Simulation summary

an O vacancy near the amorphous SiO2/β-Ga2O3(-201) interface (5.1 Å into the amorphous SiO2 from interface 1, total charge 0, reaction: Si-Si + H2 → Si-H + H-Si) was studied in HISS (remark: one path at one site in one model; not checked against measurements), where its apparent reaction barrier measured from the isolated neutral site and gaseous H2 equals 2.46 eV and its formation energy of the final state from the neutral site and gas-phase H2 equals -0.42 eV.

Within r2SCAN+rVV10, an O vacancy near the interface of amorphous HfO2 on single-layer WS2 (3.2 Å into the amorphous HfO2 from interface 1, total charge 0, reaction: among the atoms of the O vacancy + H2, a step that breaks Hf-H and forms Hf-H) (remark: one path at one site in one model; a more direct path may be much lower; a doubtful saddle; no saddle lies above both ends; not checked against measurements) is found to have an apparent reaction barrier measured from the isolated neutral site and gaseous H2 of -0.42 eV.